DFT results

According to N12, BaMgAg2Al (space group I-4m2) has a density of states within about 0.2 eV of the Fermi energy of 0.548 states/eV per atom.
At the DFT (PBEsol) level, RhMo3 (space group Immm, No. 71) shows a density of states within about 0.2 eV of the Fermi energy of 0.979 states/eV per atom, a mean Fermi velocity ⟨v_F⟩ of 3.711 10⁵ m/s, a shear modulus (VRH average) of 75.84 GPa, a Young's modulus (Voigt–Reuss–Hill average) of 208.4 GPa, a Drude ħω_p (rms average over x, y and z) of 5.609 eV and a mean ρ_0 × λ over crystal directions of 7.557 10⁻¹⁶ Ω m².
According to WC, IrPtLaGe2 (space group I-4m2, No. 119) has a density of states within about 0.2 eV of the Fermi energy of 0.763 states/eV per atom.
According to DFT (PBEsol), AgIrSc2 (space group Fm-3m, No. 225) has a density of states within about 0.2 eV of the Fermi energy of 0.609 states/eV per atom, a mean Fermi velocity ⟨v_F⟩ of 4.720 10⁵ m/s, a Drude ħω_p (rms average over x, y and z) of 4.663 eV and a mean ρ_0 × λ over crystal directions of 11.97 10⁻¹⁶ Ω m².
According to r²SCAN+D3(BJ)-ATM, GaTiZr2 (space group P4/mmm, No. 123) has a density of states within about 0.2 eV of the Fermi energy of 0.822 states/eV per atom and a mean Fermi velocity ⟨v_F⟩ of 2.946 10⁵ m/s.
At the WC level, ZrCu2P2 (space group P-3m1, No. 164) (using the Cu2ZrAs2 cell parameters) shows a density of states within about 0.2 eV of the Fermi energy of 0.158 states/eV per atom.
According to DFT (PBEsol), Pt3Mo (space group Pmmn, No. 59) has a density of states within about 0.2 eV of the Fermi energy of 0.718 states/eV per atom.
At the r²SCAN+D3(BJ) level, TaP (space group P-62m, No. 189) shows a density of states within about 0.2 eV of the Fermi energy of 0.377 states/eV per atom.
At the AM05 level, PdV8 (space group I4/mmm, No. 139) shows a density of states within about 0.2 eV of the Fermi energy of 1.049 states/eV per atom.
At the optB88-vdW level, NbS2 (space group R-3m, No. 166) shows a density of states within about 0.2 eV of the Fermi energy of 0.649 states/eV per atom and a mean Fermi velocity ⟨v_F⟩ of 4.076 10⁵ m/s.
At the DFT (LDA) level, ZnRhTi2 (space group Fm-3m, No. 225) (using the Sc2RhZn cell parameters) shows a density of states within about 0.2 eV of the Fermi energy of 1.362 states/eV per atom and a mean Fermi velocity ⟨v_F⟩ of 2.061 10⁵ m/s.
At the DFT (LDA) level, GeSiC (space group P3m1, No. 156) (-1% uniaxial deformation along [0001]) shows a density of states within about 0.2 eV of the Fermi energy of 0.188 states/eV per atom.
According to HISS, Ir2Mg (space group Fd-3m, No. 227) has a density of states within about 0.2 eV of the Fermi energy of 0.626 states/eV per atom.
At the HSEsol level, Ca3PN3 (space group P4/mmm, No. 123) shows a density of states within about 0.2 eV of the Fermi energy of 0.236 states/eV per atom, a shear modulus (VRH average) of 61.71 GPa, a Young's modulus (Voigt–Reuss–Hill average) of 147.9 GPa, a second-order elastic constant C11 of 139.0 GPa, a second-order elastic constant C12 of 38.88 GPa and a second-order elastic constant C13 of 49.83 GPa.
At the MS2 level, InCo2Ti (space group Fm-3m, No. 225) shows a density of states within about 0.2 eV of the Fermi energy of 0.523 states/eV per atom, a mean Fermi velocity ⟨v_F⟩ of 3.317 10⁵ m/s, a spin polarisation near the Fermi level of 14.36 % and a largest atomic spin magnetic moment of 0.884 μ_B.
At the HSEsol level, Mo2Ru3Ni (space group P-6m2) shows a density of states within about 0.2 eV of the Fermi energy of 0.577 states/eV per atom, a spin polarisation near the Fermi level of 0.66 % and a largest atomic spin magnetic moment of 0.937 μ_B.